Computed values

## oxidation of the Ga–As bond in the GaAs cluster model Ga(OH)$_{2}$(H$_{2}$O)-AsH$_{2}$ by Br$_{2}$ in aqueous solution, 3 extra explicit H2O, [etchant] = 1 M, multistep oxidation, not the lowest path found
ωB97M-V/C-PCM//B3LYP-D4 results
remark: this method missed its lab check; rough, as a constrained structure stands in for a saddle; the metal has fewer neighbors than in many solids, so may react far more easily than its film; the metal may hold too few waters; ωB97M-V's barriers on metals are below measured ones
Gibbs free energy barrier at 25 °C (largest rise from the reactants or any preceding minimum): 6.8 kJ/mol

## wet chemical oxidation of the Si-Si bond of Si(OH)$_{3}$-SiH$_{2}$OH (Si cluster model) with aqueous H$_{2}$O$_{2}$, extra explicit H2O: 3, etchant: 1 mol/L, reaction type: multistep oxidation
ωB97M-V/C-PCM//B3LYP-D4 results
remark: this method missed its lab check
Gibbs free energy barrier at 25 °C (largest rise from the reactants or any preceding minimum): 95.9 kJ/mol
log10 of the reaction rate per bond in 1/s from the Eyring equation at 25 °C with 1 M etchant: -4.0

## the aqueous cleavage of the Si-Si bond of Si(SiH3)2(OH)-SiH3 (a cluster model of silicon) by OH⁻, 4 further explicit waters, etchant at 1 mol/L, associative path
PBE0-D3(BJ)/SMD//B3LYP-D4 results
remark: this method missed its lab check
Gibbs free energy barrier at 25 °C (largest rise from the reactants or any preceding minimum): 53.6 kJ/mol
log10 of the reaction rate per bond in 1/s from the Eyring equation at 25 °C with 1 M etchant: 3.4

## HF$_{2}$⁻ attack on cluster-modeled low-k organosilicate (Si(CH$_{3}$)F$_{2}$-OSiH$_{3}$) in water with Si-O bond rupture, explicit solvation by 3 further H2O, 1 mol dm⁻³ etchant, associative mechanism as an alternative to the lowest route found
r2SCAN-D4/SMD//B3LYP-D4 results
remark: this method missed its lab check; the vibrations don't confirm a saddle
Gibbs free energy barrier at 25 °C (largest rise from the reactants or any preceding minimum): 47.3 kJ/mol

## the aqueous oxidation of the Ge-Ge bond of GeH2(OH)-GeH3 (a cluster model of germanium) by H2O2 with F⁻, 3 further explicit waters, etchant at 1 mol/L, its parts already together, one-step oxidation
LC-ωPBE-D3(BJ)/SMD//B3LYP-D4 results
remark: this method missed its lab check; ωB97M-V's barriers for Ge and SiGe are far above those from measured etch rates
Gibbs free energy barrier at 25 °C (largest rise from the reactants or any preceding minimum): 156.3 kJ/mol
log10 of the Eyring rate constant per bond (s⁻¹) at 25 °C and 1 M preassociated etchant: -14.6

## the aqueous oxidation of the Si-C bond of Si(OH)2F-CH3 (a cluster model of a low-k organosilicate) by peracetic acid, 3 further explicit waters, etchant at 1 mol/L, multistep oxidation
r2SCAN-D4/SMD//B3LYP-D4 results
remark: this method missed its lab check; B3LYP-D4 and ωB97M-V disagree, so the saddle may be misplaced
Gibbs free energy barrier at 25 °C (largest rise from the reactants or any preceding minimum): 85.0 kJ/mol
log10 of the reaction rate per bond in 1/s from the Eyring equation at 25 °C with 1 M etchant: -2.1

## breaking by water, helped by H$_{3}$PO$_{4}$, of the Si-Si bond of an edge Si(OH)F-Si on a ten-atom silicon cage capped with H (a (100)-face cluster model of silicon), in aqueous solution, with 3 extra explicit water molecules and 1 M etchant, via an associative route
ωB97M-V/C-PCM//B3LYP-D4 results
remark: this method missed its lab check
Gibbs free energy barrier at 25 °C (largest rise from the reactants or any preceding minimum): 102.0 kJ/mol
log10 of the reaction rate per bond in 1/s from the Eyring equation at 25 °C with 1 M etchant: -5.1

## the aqueous cleavage of the Si-H bond of SiH2(CH3)-H (a cluster model of hydrogen-rich SiC or SiCO) by OH⁻, 3 further explicit waters, etchant at 1 mol/L, associative path
DLPNO-CCSD(T)/CBS//B3LYP-D4 plus ωB97M-V/SMD solvation results
remark: this method missed its lab check
Gibbs free energy barrier at 25 °C (largest rise from the reactants or any preceding minimum): 72.1 kJ/mol
log10 of the reaction rate per bond in 1/s from the Eyring equation at 25 °C with 1 M etchant: 0.2

## wet-etch step in which aqueous HF$_{2}$⁻ and NH$_{4}$⁺ together break the Ge-Si bond of the SiGe model GeH$_{2}$(OH)-SiH$_{3}$, explicit solvation by 3 extra waters, 1 molar etchant in preassociated form, direct channel, not via an adduct
ωB97M-V/SMD//B3LYP-D4 results
remark: this method missed its lab check; ωB97M-V's barriers for Ge and SiGe are far above those from measured etch rates
Gibbs free energy barrier at 25 °C (largest rise from the reactants or any preceding minimum): 150.4 kJ/mol
log10 of the Eyring rate constant per bond (s⁻¹) at 25 °C and 1 M preassociated etchant: -13.6

## aqueous oxidation of the Si-H bond of Si(OSiH3)(SiH3)2-H (a cluster model of silicon's native oxide) by peracetic acid with HF, 3 more explicit waters, c(etchant) = 1 mol/L, etchant preassembled, oxidation in multiple steps
LC-ωPBE-D3(BJ)/SMD//B3LYP-D4 results
remark: this method missed its lab check
Gibbs free energy barrier at 25 °C (largest rise from the reactants or any preceding minimum): 119.6 kJ/mol
log10 of the Eyring rate constant per bond (s⁻¹) at 25 °C and 1 M preassociated etchant: -8.2

## the aqueous cleavage of the Zr-O bond of Zr(OH)3-OZr(OH)3 (a cluster model of ZrO2) by F⁻, 6 further explicit waters, etchant at 1 mol/L, a path on which the metal first binds the new group
PBE0-D3(BJ)/SMD//B3LYP-D4 results
remark: this method missed its lab check; the metal has fewer neighbors than in many solids, so may react far more easily than its film; the metal may hold too few waters; ωB97M-V's barriers on metals are below measured ones; forms with a further bridge, which can be much lower, were left out
Gibbs free energy barrier at 25 °C (largest rise from the reactants or any preceding minimum): 46.8 kJ/mol
log10 of the reaction rate per bond in 1/s from the Eyring equation at 25 °C with 1 M etchant: 4.6

## the aqueous oxidation of the Si-Si bond of SiH3-SiH3 (a cluster model of silicon) by H2O2, 4 further explicit waters, etchant at 1 mol/L, multistep oxidation
DLPNO-CCSD(T)/CBS//B3LYP-D4 plus ωB97M-V/SMD solvation results
remark: this method missed its lab check
Gibbs free energy barrier at 25 °C (largest rise from the reactants or any preceding minimum): 128.4 kJ/mol
log10 of the reaction rate per bond in 1/s from the Eyring equation at 25 °C with 1 M etchant: -9.7

## aqueous Ta-O scission with H$_{3}$PO$_{4}$ as the etching species (TaO(OH)$_{2}$-OTaO(OH)$_{2}$ cluster for Ta$_{2}$O$_{5}$), 1 further explicit water, etchant at 1 mol/L, an alternative to the lowest path found, a path on which the metal first binds the new group
ωB97M-V/SMD//B3LYP-D4 results
remark: this method missed its lab check; the metal has fewer neighbors than in many solids, so may react far more easily than its film; the metal may hold too few waters; ωB97M-V's barriers on metals are below measured ones; forms with a further bridge, which can be much lower, were left out
Gibbs free energy barrier at 25 °C (largest rise from the reactants or any preceding minimum): 68.3 kJ/mol

## OH⁻/N(CH$_{3}$)$_{4}$⁺ attack on the Si–O bond of Si(NH$_{2}$)$_{3}$–OSiH$_{3}$ (SiON cluster model) in water, microsolvated by 3 additional H2O, c(preassociated etchant) = 1 mol/L, associative path
r2SCAN-D4/SMD//B3LYP-D4 results
remark: this method missed its lab check
Gibbs free energy barrier at 25 °C (largest rise from the reactants or any preceding minimum): 55.0 kJ/mol
log10 of the Eyring rate constant per bond (s⁻¹) at 25 °C and 1 M preassociated etchant: 3.2

## reaction in water in which peracetic acid oxidizes the Si–Si bond of SiF$_{3}$–SiH$_{2}$SiH$_{3}$ (a molecular model of silicon), extra explicit H2O: 3, etchant: 1 mol/L, reaction type: multistep oxidation
ωB97M-V/SMD//B3LYP-D4 results
remark: this method missed its lab check
Gibbs free energy barrier at 25 °C (largest rise from the reactants or any preceding minimum): 47.3 kJ/mol
log10 of the reaction rate per bond in 1/s from the Eyring equation at 25 °C with 1 M etchant: 4.5
common logarithm of the per-bond second-order rate constant k$_{2}$ in L mol⁻¹ s⁻¹ (Eyring theory, 25 °C, infinite dilution): 4.5

## HF$_{2}$⁻-induced splitting of Al(NH$_{2}$)$_{2}$(NH$_{3}$)-NHAl(NH$_{2}$)$_{2}$(NH$_{3}$) (AlN model cluster) at its Al–N bond under aqueous conditions, 3 additional explicit H₂O, etchant at 1 mol L⁻¹, path starting with binding of the new group at the metal center
ωB97M-V/SMD//B3LYP-D4 results
remark: this method missed its lab check; the metal has fewer neighbors than in many solids, so may react far more easily than its film; the metal may hold too few waters; ωB97M-V's barriers on metals are below measured ones; forms with a further bridge, which can be much lower, were left out
Gibbs free energy barrier at 25 °C (largest rise from the reactants or any preceding minimum): 43.7 kJ/mol
log10 of the reaction rate per bond in 1/s from the Eyring equation at 25 °C with 1 M etchant: 5.1

## aqueous oxidation of the Si-H bond of SiH(NH$_{2}$)$_{2}$-H (a cluster model of hydrogen-rich nitride or polysilazane) by HO$_{2}$⁻, extra explicit H2O: 3, etchant: 1 mol/L, reaction type: multistep oxidation
r2SCAN-D4/SMD//B3LYP-D4 results
remark: this method missed its lab check; probably overstates the barrier, as another protonated group would leave first
Gibbs free energy barrier at 25 °C (largest rise from the reactants or any preceding minimum): 60.2 kJ/mol
log10 of the reaction rate per bond in 1/s from the Eyring equation at 25 °C with 1 M etchant: 2.3

## the aqueous cleavage of the Si-Si bond of Si(OH)-Si at a corner of a ten-atom cage cut from silicon and capped with H, as on a (111) face (a cluster model of silicon) by water (helped by H3PO4), 3 further explicit waters, etchant at 1 mol/L, an alternative to the lowest path found, associative path
ωB97M-V/C-PCM//B3LYP-D4 results
remark: this method missed its lab check; the vibrations don't confirm a saddle
Gibbs free energy barrier at 25 °C (largest rise from the reactants or any preceding minimum): 116.8 kJ/mol

## the aqueous cleavage of the Si-N bond of Si(NHSiH3)(NH2)2-NHSiH3 (a cluster model of silicon nitride) by OH⁻ with N(CH3)4⁺, 3 further explicit waters, etchant at 1 mol/L, its parts already together, associative path
ωB97M-V/C-PCM//B3LYP-D4 results
remark: this method missed its lab check; ωB97M-V's Si-N barriers are far below those from measured etch rates
Gibbs free energy barrier at 25 °C (largest rise from the reactants or any preceding minimum): 66.8 kJ/mol
log10 of the Eyring rate constant per bond (s⁻¹) at 25 °C and 1 M preassociated etchant: 1.1

## the aqueous cleavage of the Cd-Te bond of Cd(OH)(H2O)2-TeH (a cluster model of CdTe) by H3PO4, 3 further explicit waters, etchant at 1 mol/L, an alternative to the lowest path found, direct path with no adduct
PBE0-D3(BJ)/SMD//B3LYP-D4 results
remark: this method missed its lab check; the metal has fewer neighbors than in many solids, so may react far more easily than its film; the metal may hold too few waters; ωB97M-V's barriers on metals are below measured ones
Gibbs free energy barrier at 25 °C (largest rise from the reactants or any preceding minimum): 73.2 kJ/mol

## H$_{3}$PO$_{4}$-aided Si-N hydrolysis step in aqueous etching of hydrogen-rich nitride or polysilazane (cluster model SiH(NH$_{2}$)$_{2}$-NHSiH$_{3}$), with 3 extra explicit water molecules and 1 M etchant, via an associative route
r2SCAN-D4/SMD//B3LYP-D4 results
remark: this method missed its lab check; probably overstates the barrier, as another protonated group would leave first; another of the molecules may react from a side branch more easily; ωB97M-V's Si-N barriers are far below those from measured etch rates
Gibbs free energy barrier at 25 °C (largest rise from the reactants or any preceding minimum): 41.3 kJ/mol
log10 of the reaction rate per bond in 1/s from the Eyring equation at 25 °C with 1 M etchant: 5.6

## the aqueous cleavage of the Si-Si bond of Si(SiH3)3-SiH3 (a cluster model of silicon) by HF with H3O⁺, 3 further explicit waters, etchant at 1 mol/L, its parts already together, an alternative to the lowest path found, dissociative path
ωB97M-V/SMD//B3LYP-D4 results
remark: this method missed its lab check
Gibbs free energy barrier at 25 °C (largest rise from the reactants or any preceding minimum): 191.9 kJ/mol

## the aqueous cleavage of the Si-Ge bond of SiH(GeH3)2-GeH3 (a cluster model of SiGe) by acid hydrolysis with H3O⁺, 3 further explicit waters, etchant at 1 mol/L, direct path with no adduct
r2SCAN-D4/SMD//B3LYP-D4 results
remark: this method missed its lab check; probably too high, as the hydronium must stay beside the bond; ωB97M-V's barriers for Ge and SiGe are far above those from measured etch rates
Gibbs free energy barrier at 25 °C (largest rise from the reactants or any preceding minimum): 165.8 kJ/mol
log10 of the reaction rate per bond in 1/s from the Eyring equation at 25 °C with 1 M etchant: -16.3

## H$_{2}$O$_{2}$-mediated oxidation of the Ge–Ge bond of Ge(GeH$_{3}$)(SiH$_{3}$)(OH)-GeH$_{3}$ (a molecular model of SiGe) in water, 3 extra explicit H2O, [etchant] = 1 M, multistep oxidation, not the lowest path found
PBE0-D3(BJ)/SMD//B3LYP-D4 results
remark: this method missed its lab check; ωB97M-V's barriers for Ge and SiGe are far above those from measured etch rates
Gibbs free energy barrier at 25 °C (largest rise from the reactants or any preceding minimum): 134.5 kJ/mol

## reaction of GeH(SiH$_{3}$)(OH)–SiH$_{3}$ (model compound for SiGe) with HF and the H$_{3}$O⁺ ion that cleaves the Ge–Si linkage in water, explicit solvation by 3 extra waters, 1 molar etchant in preassociated form, direct channel, not via an adduct
r2SCAN-D4/SMD//B3LYP-D4 results
remark: this method missed its lab check; ωB97M-V's barriers for Ge and SiGe are far above those from measured etch rates
Gibbs free energy barrier at 25 °C (largest rise from the reactants or any preceding minimum): 152.3 kJ/mol
log10 of the Eyring rate constant per bond (s⁻¹) at 25 °C and 1 M preassociated etchant: -13.9

## aqueous Si-O scission with HF as the etching species (SiF$_{3}$-OSi(OH)$_{3}$ cluster for SiO$_{2}$), 1 additional explicit water molecule(s), etchant 1 mol/L, associative pathway
LC-ωPBE-D3(BJ)/SMD//B3LYP-D4 results
remark: this method missed its lab check; rough, as its top isn't a saddle
Gibbs free energy barrier at 25 °C (largest rise from the reactants or any preceding minimum): 43.5 kJ/mol
log10 of the reaction rate per bond in 1/s from the Eyring equation at 25 °C with 1 M etchant: 5.2

## aqueous hydrolysis of the Si-O bond of Si(OH)$_{2}$-O in the ring Si(OH)$_{2}$O(SiH$_{2}$O) (a cluster model of strained SiO$_{2}$), assisted by NH$_{3}$, with 3 extra explicit water molecules and 1 M etchant, via an associative route
ωB97M-V/SMD//B3LYP-D4 results
remark: this method missed its lab check
Gibbs free energy barrier at 25 °C (largest rise from the reactants or any preceding minimum): 22.5 kJ/mol
log10 of the reaction rate per bond in 1/s from the Eyring equation at 25 °C with 1 M etchant: 8.8
common logarithm of the per-bond second-order rate constant k$_{2}$ in L mol⁻¹ s⁻¹ (Eyring theory, 25 °C, infinite dilution): 8.8

## the aqueous cleavage of the Sc-O bond of Sc(OH)F(H2O)-OSc(OH)2(H2O) (a cluster model of Sc2O3) by acid hydrolysis with H3O⁺, 3 further explicit waters, etchant at 1 mol/L, hydrolysis
LC-ωPBE-D3(BJ)/SMD//B3LYP-D4 results
remark: this method missed its lab check; the metal has fewer neighbors than in many solids, so may react far more easily than its film; the metal may hold too few waters; ωB97M-V's barriers on metals are below measured ones; forms with a further bridge, which can be much lower, were left out
Gibbs free energy barrier at 25 °C (largest rise from the reactants or any preceding minimum): 43.2 kJ/mol
log10 of the reaction rate per bond in 1/s from the Eyring equation at 25 °C with 1 M etchant: 5.2

## the aqueous cleavage of the Al-As bond of Al(OH)2(H2O)-AsH2 (a cluster model of AlAs) by HBr, 3 further explicit waters, etchant at 1 mol/L, its parts already together, an alternative to the lowest path found, a path on which the metal first binds the new group
ωB97M-V/C-PCM//B3LYP-D4 results
remark: this method missed its lab check; the metal has fewer neighbors than in many solids, so may react far more easily than its film; the metal may hold too few waters; ωB97M-V's barriers on metals are below measured ones
Gibbs free energy barrier at 25 °C (largest rise from the reactants or any preceding minimum): 62.0 kJ/mol

## scission of the Si-N bond of Si(NH$_{2}$)$_{2}$(OH)-N(SiH$_{3}$)$_{2}$ (a Si3N4 model cluster) by H$_{2}$F$_{3}$⁻ in aqueous solution, with 3 extra explicit water molecules and 1 M etchant, via an associative route
ωB97M-V/C-PCM//B3LYP-D4 results
remark: this method missed its lab check; probably overstates the barrier, as another protonated group would leave first; ωB97M-V's Si-N barriers are far below those from measured etch rates
Gibbs free energy barrier at 25 °C (largest rise from the reactants or any preceding minimum): 86.2 kJ/mol
log10 of the reaction rate per bond in 1/s from the Eyring equation at 25 °C with 1 M etchant: -2.3

## aqueous HF/H$_{3}$O⁺ cleavage of the Ge–Ge bond in GeH(GeH$_{3}$)$_{2}$–GeH$_{3}$, a cluster model for germanium, alternative to the most favorable pathway found, direct with no intermediate adduct, 3 additional explicit H₂O, 1 M preformed etchant complex
ωB97M-V/C-PCM//B3LYP-D4 results
remark: this method missed its lab check; a structure keeps a stray imaginary mode; ωB97M-V's barriers for Ge and SiGe are far above those from measured etch rates
Gibbs free energy barrier at 25 °C (largest rise from the reactants or any preceding minimum): 202.8 kJ/mol

## aqueous-phase Ge–O bond scission by F⁻ in the Ge(OH)$_{3}$-OSiH$_{3}$ model cluster for the oxide of SiGe, no further explicit solvent waters, etchant at 1 M, associative pathway
r2SCAN-D4/SMD//B3LYP-D4 results
remark: this method missed its lab check; with so few waters the barrier may be far off
Gibbs free energy barrier at 25 °C (largest rise from the reactants or any preceding minimum): 67.8 kJ/mol
log10 of the reaction rate per bond in 1/s from the Eyring equation at 25 °C with 1 M etchant: 0.9